r²SCAN+rVV10 run on IrAlMgNaO6 [R3] finished: volume = 10.0 Å³/atom
r²SCAN+rVV10 run on In2SbSe5 [Pm] finished: formation energy = -0.48 eV/atom
r2SCAN run on Re5W4Zr4 [C2/m] finished: bulk modulus = 255 GPa
r²SCAN+rVV10 run on TbSn3Bi5 [Pm], no spin finished: density = 8.56 g/cm³, states at Fermi level = 0.162 per eV per atom
r²SCAN+rVV10 run on In2Co3P4 [Pmc2_1] finished: formation energy = -0.25 eV/atom
r2SCAN run on Mo2ThInN5 [P4/mmm] finished: volume = 13.8 Å³/atom
r2SCAN run on trisilicon tetranitride [P-3m1], (0001) surface plane finished: surface energy = 0.05 J/m2 [expt.: Si3N4 (phase not stated): mean surface energy = 1.8 J/m² (clean powder)]
r2SCAN run on AcPtBi [Pnma] finished: magnetic moment = 0.00 μB/atom
r2SCAN run on Sn17Ta12Hf7 [Fmmm], nonmagnetic calculation finished: density = 11.97 g/cm³, cohesive energy = 5.61 eV/atom, states at Fermi level = 0.347 per eV per atom
r2SCAN run on Sn2Cr14Ni8Be7O40 [P1] finished: magnetic moment = 0.03 μB/atom
r²SCAN+U run on BiNi2ScO6 [Pmc21] (remark: the magnetic order is undecided) finished: largest atomic moment = 1.32 μB, magnetisation = 0.22 T, size of the spin polarisation at Fermi level = 97 %, lead of parallel spins over the best other order = 2 meV per magnetic atom
r2SCAN run on Mn6Ti3Sc3Ge4Si2 [P-62m] finished: bulk modulus = 94 GPa
HSE06 run on CeMnCl6 [P2/c] finished: calculated band gap = 1.98 eV
r²SCAN+U run on Fe2CsO4 [P6_322] finished: density = 3.97 g/cm³, energy above competing phases = 110 meV/atom
r²SCAN+rVV10 run on SnFeAs [P2_1] (remark: the magnetic order is undecided) finished: largest atomic moment = 2.22 μB, magnetisation = 0.00 T, size of the spin polarisation at Fermi level = 0.00 %, lead of parallel spins over the best other order = -86 meV per magnetic atom
r²SCAN+rVV10 run on MoCoNiS4 [P3m1] (remark: the magnetic order is undecided) finished: magnetic moment = 0.02 μB/atom